{"compound": "chalcopyrite CuInS2", "system": "(101) slab, top layer S, then In, from the bulk band edges", "measured": "CuInS2 (I-42d): ionisation energy = 5.05 eV", "method": "HSE06", "ionization energy [eV]": 5.89}
{"compound": "Te", "space_group": "R-3", "system": "(11-20) surface, ending in Te over Te and Te, from the bulk band edges", "measured": "Te (P3121): ionisation energy = 4.9 eV (photoemission threshold)", "method": "r2SCAN+rVV10", "ionization energy [eV]": 4.74}
{"compound": "CaTaO2N", "space_group": "Pmc2_1, No. 26", "system": "(110) slab, top layer O, then Ta, O and Ca2ON, from the bulk band edges", "method": "HSE06", "ionization energy [eV]": 5.87}
{"compound": "melilite-type Dy2Be2GeO7", "system": "(100) slab, top layer O, then Dy, from the bulk band edges", "method": "HSE06", "remark": "4f levels left out", "ionization energy [eV]": 7.27}
{"compound": "Ba2Cu2CoO2S2", "space_group": "I4/mmm, No. 139", "system": "(101) slab, top layer a half-occupied layer of Ba, then O, from the bulk band edges", "method": "r2SCAN", "ionization energy [eV]": 1.97}
{"compound": "Ca2SbF", "space_group": "Cmce, No. 64", "system": "(010) slab, top layer F, then Ca, from the bulk band edges", "method": "HSE06", "ionization energy [eV]": 3.14}
{"compound": "SrNdCuS3", "space_group": "Pnma", "system": "(101) surface, ending in Cu over S and S, from the bulk band edges", "method": "r2SCAN", "remark": "4f levels left out", "ionization energy [eV]": 5.73}
{"compound": "BZT (Ba3ZnTa2O9)", "system": "(10-11) slab, top layer a half-occupied layer of ZnO2, then BaO, from the bulk band edges", "method": "r2SCAN", "ionization energy [eV]": 5.69}
{"compound": "β-Li2TiO3", "space_group": "C2/c", "system": "(13-3) surface, ending in Li2TiO3 over Li2TiO3, from the bulk band edges", "method": "HSE06", "ionization energy [eV]": 7.12}
{"compound": "Ba2MgSi2O7", "space_group": "P-421m", "system": "(001) surface, ending in 2 Ba over 2 O, from the bulk band edges", "method": "r2SCAN", "ionization energy [eV]": 3.32}
{"compound": "TlAgTe", "space_group": "Pnma, No. 62", "system": "(001) slab, top layer Tl, then Te, from the bulk band edges", "method": "HSE06", "ionization energy [eV]": 4.34}
{"compound": "V2Se9", "space_group": "C2/c, No. 15", "system": "(010) slab, top layer 3 Se, then 2 Se, from the bulk band edges", "method": "r2SCAN+rVV10", "ionization energy [eV]": 5.18}
{"compound": "beta-Bi2Ti4O11", "system": "(110) slab, top layer Bi, then O, from the bulk band edges", "method": "r2SCAN", "ionization energy [eV]": 6.26}
{"compound": "MgAlO(PO4)", "space_group": "P2_1/c, No. 14", "system": "(010) slab, top layer O, then O and AlO, from the bulk band edges", "method": "HSE06", "ionization energy [eV]": 9.32}
{"compound": "Ba(N3)2", "space_group": "P2_1/m, No. 11", "system": "(101) slab, top layer 2 N, then N, from the bulk band edges", "method": "HSE06", "ionization energy [eV]": 7.42}
{"compound": "Ba3Fe2O5Te", "space_group": "P4/mmm", "system": "(001) surface, ending in half a plane of Te over Ba, from the bulk band edges", "method": "r2SCAN", "ionization energy [eV]": 5.67}